When As substituting for Se in Zn3SSe2 in I-4m2 (1 in 10) is calculated with DFT-r2SCAN, the a-axis lattice constant is 3.925 angstrom, the cell parameter along the c axis is 16.85 angstrom, the average distance from the dopant site to its 4 nearest neighbors is 2.414 angstrom and the relative change in volume per atom is -0.051 %.
We ran r2SCAN+D3(BJ) on Sr substituting for Y in fergusonite YNbO4 in C2/c (1 in 8) and found that its calculated largest gap near EF is 4.239 eV and its calculated energy gap between occupied and unoccupied states is 0.000 eV. Experiment gives undoped YNbO4 (C2/c) an optical gap of 4.1 eV (absorbance spectrum).
When RhTaO4 in P2/c is calculated with MACE-MPA-0 (machine-learned potential) (remark: without LO-TO splitting), the highest phonon wavenumber at q = 0 (without LO–TO splitting) is 720 1/cm.
We ran DFT-r2SCAN on a Ru_{Cu} center in infinite-layer CaCuO2 (1-in-8 replacement) (remark: doubtful: differences from other cells or methods may come from unequal k-meshes, smearings or other settings) and found that its maximum local spin moment is 1.802 μ_B.
When Al16Rh7Ti6 in Fm-3m is calculated with DFT-r2SCAN, the formation enthalpy is -0.81 eV atom⁻¹.
When Nb3Ni2Si4Ta in Cm is calculated with DFT-r2SCAN, the compression modulus is 220 GPa.
When a (001) thin film of Sc5Si2Te2 (film thickness ~11 Å, plane indexed on the ordered lattice, La replacing the outermost Sc atoms) is calculated with DFT-PBEsol, the work function is 2.37 eV.
We ran DFT-PBEsol on Ge3NbTa4Ti in R3 and found that its formation enthalpy is 0.00 eV atom⁻¹.
When the (001) facet of Mg2PtSr in Cmcm (t_film = 16.2 Å) is calculated with DFT (LDA) (remark: doubtful: it includes the strain energy of another functional's geometry), the γ_surf is 0.82 J/m^2.
We ran r2SCAN+SOC on a neutral V_{Pt} center (8-fold site) in HfPt3Si4Y2 in P-4m2 (30-atom cell, chemical potentials of the pure elements) (remark: doubtful: it includes the strain energy of another functional's geometry) and found that its formation energy E_f is 3.42 eV.
We ran DFT-PBEsol on the (11-20) facet of BaGaHSn in P3m1 (t_film = 11.3 Å) and found that its CBM depth below vacuum is 3.48 eV.
We ran DFT (LDA) on the (001) facet of IrMgO4 in P2_1/c (t_film = 7.5 Å) and found that its density of electronic states g(E) within roughly 0.2 eV on either side of the Fermi level is 0.746 states/eV per atom.
When Ge2La3PdPt in C2/c is calculated with r2SCAN+D3(BJ)+SOC (remark: doubtful: it includes the strain energy of another functional's geometry), the energy relative to the composition-weighted average of La3Pd2Ge2 and La3Pt2Ge2 in their Immm forms is 0.690 meV atom⁻¹.
When a Nb_{Ti} center in MoS4Ti in P-6m2 (Nb doping level: 25%) is calculated with rev-vdW-DF2 (remark: doubtful: the average over energy may be far from the value at the Fermi level itself, and can even change the other way), the density of electronic states g(E) within roughly 0.4 eV on either side of the Fermi level is 0.331 states/eV per atom.
When Ge substituting for As in Sc4AsS2 in P21/m (1 in 4) is calculated with vdW-DF3-opt2 (remark: doubtful: it includes the strain energy of another functional's geometry), the substitutional energy is 0.78 eV.
When the (010) facet of Ag2AlTe3 in Cc (t_film = 13.3 Å) is calculated with HISS (remark: doubtful: it includes the strain energy of another functional's geometry), the γ_surf is 0.39 J/m^2.